{"compound": "Ge vacancy with added 3 H near the interface of pseudomorphic Si0.5Ge0.5 on Si(001)", "system": "depth in Si0.5Ge0.5 = 3.5 Å, relative to interface 1", "method": "HSE06", "remark": "one site in one model; shallow levels aren't counted", "stable charge state at the VBM of Si0.5Ge0.5 [e]": 0.00, "stable defect charge state at E_F = E_C of Si0.5Ge0.5 [e]": -1}
{"compound": "interstitial H near the interface of SiO2 on relaxed Si0.5Ge0.5(001)", "system": "1.0 Å from interface 2 on the a-SiO2 side, q = +1: 1 Ge + 1 Si neighbours, q = -1: 1 Si neighbours", "method": "HISS", "remark": "one site in one model; shallow levels aren't counted", "stable charge state at the VBM of Si0.5Ge0.5 [e]": 1, "stable defect charge state at E_F = E_C of Si0.5Ge0.5 [e]": -1}